GaZnGd in P6$_{3}$/mmc by r2SCAN meta-GGA -> volume 20.5 Å³ per atom
NbSi2C3 in P3m1, at 6 GPa by DFT (PBEsol) -> volume 11.2 Å³ per atom
BiInS$_{2}$ in P2/c by DFT (PBEsol) -> calculated band gap 0.00 eV
C$_{2}$N$_{4}$O$_{4}$Te$_{3}$ in C2/c by HSE06+D3(BJ) -> calculated smallest direct gap 1.171 eV
MnSiN$_{2}$ in P6$_{3}$/mmc, in the MnCN$_{2}$ lattice by DFT (PBEsol) (remark: doubtful) -> spin polarisation near the Fermi level -28.84 %
NbSr$_{2}$AlO$_{6}$ in P4/mmm by MACE-MPA-0 (machine-learned potential) -> bulk modulus 158 GPa
MnGa$_{4}$CuSe$_{8}$ in R3m, +4.5% equibiaxial strain in (0001) by DFT (PBEsol) -> lattice constant a 7.812 Å, lattice constant c 17.65 Å, density 5.495 g/cm³, mean distance to the nearest neighbour 2.495 Å, shortest distance from Se to its first shell of neighbours 2.379 Å, longest distance from Se to its first shell of neighbours 2.688 Å
CoRu$_{2}$Sc in P4/mmm by r2SCAN meta-GGA -> net moment 0.54 μB per atom
Ba$_{4}$SrPbN$_{2}$Bi$_{2}$ in Cmmm by WC (remark: doubtful: it includes the strain energy of another functional's geometry) -> energy of formation -0.68 eV per atom
Al$_{6}$Sr in P4/mmm, in the SrGa$_{6}$ lattice by DFT-LDA -> density of states within about 0.2 eV of the Fermi level 0.338 states/eV per atom
Hg$_{2}$PbSeTe$_{2}$ in Cm by PET-OMAD-S (machine-learned potential) -> volume 35.1 Å³ per atom
Au$_{5}$Rh$_{3}$ in I$\bar{4}$m2 by PET-OMat-S (machine-learned potential) (remark: without LO-TO splitting) -> top optical phonon 176 cm⁻¹
SrMnSb2 in P4/nmm, +0.75% biaxial strain in the (001) plane by TPSS -> net moment 0.00 μB per atom
Cu$_{2}$Ag in Cmcm by HSE06 hybrid DFT -> lowest optical phonon at the zone centre (negative if imaginary) 58.75 cm⁻¹
AgAuSi$_{4}$P$_{4}$ in P2/c by PET-OMat-S (machine-learned potential) -> energy of formation 0.13 eV per atom
Zr4NbC5 in I4/m by SevenNet-l3i5 (machine-learned potential) -> volume 12.8 Å³ per atom
SnAlCo$_{4}$Mn$_{2}$ in R$\bar{3}$m, in the Mn$_{2}$Co$_{4}$AlGe lattice by PBEsol+DMFT -> largest lasting moment of a d shell in the paramagnet 3.272 μB, largest instantaneous moment of a d shell 3.479 μB
BaGe$_{3}$Te$_{4}$ in Pm, +1.5% biaxial strain parallel to (100), zero out-of-plane strain by r2SCAN meta-GGA -> calculated band gap 0.75 eV
Cu2SnZnO4 in P2/m, at 16 GPa by PET-OMAD-S (machine-learned potential) -> volume 11.2 Å³ per atom
Xe in Im$\bar{3}$m, +3.6% [001]/[110] shear strain by DFT-LDA -> mean electron mass 0.33 electron masses
CaPt2ZnGa in P4/nmm by PET-OMat-S (machine-learned potential) -> shear modulus (Hill average) 28.87 GPa, Young's modulus (Hill average) 79.07 GPa, elastic constant C11 122.2 GPa, elastic constant C12 78.68 GPa, elastic constant C13 92.04 GPa, elastic constant C33 152.5 GPa
Ga$_{2}$Ag$_{5}$ in P$\bar{1}$ by DFT (PBEsol) -> volume 16.4 Å³ per atom
SrLaBiZrO6 in R3 by r2SCAN meta-GGA -> onset of strong absorption (10 per μm) 4.314 eV, reflectance at 589 nm 14.27 %, refractive index at 589 nm 2.215, extinction coefficient at 589 nm 0.000, refractive index at 193 nm 2.392, extinction coefficient at 193 nm 1.668
Sn$_{2}$ZrS$_{3}$Se$_{3}$ in R3 by HSE06 hybrid DFT -> calculated band gap 1.10 eV
TiZnO$_{3}$ in I4/mcm by HSE06+BSE -> refractive index at 589 nm with excitons 2.673
BaAs$_{2}$O$_{4}$ in R$\bar{3}$m by rev-vdW-DF2 -> calculated smallest direct gap 2.659 eV
PbNi2F6 in P-31m by HSE06 hybrid DFT -> calculated band gap 5.42 eV
Ta$_{2}$HfTe$_{6}$ in C2/m, under an applied pressure of 3 GPa by r2SCAN+D3(BJ) -> volume 26.0 Å³ per atom
NiRu$_{7}$ in Fm$\bar{3}$m by DFT (PBEsol) -> energy of formation 0.16 eV per atom
Mn$_{2}$NbZrGe$_{2}$ in P4mm, in the ZrNbV$_{2}$Ge$_{2}$ lattice by r2SCAN meta-GGA -> density of states within about 0.2 eV of the Fermi level 0.583 states/eV per atom, spin polarisation near the Fermi level -22.65 %, largest spin moment on one atom 2.798 μB
VGaSe$_{4}$ in Pnc2 by PET-OMAD-S (machine-learned potential) (remark: without LO-TO splitting) -> top optical phonon 275 cm⁻¹
ZrCu$_{2}$S$_{3}$ in Cc by PET-OMAD-S (machine-learned potential) (remark: without LO-TO splitting) -> top optical phonon 381 cm⁻¹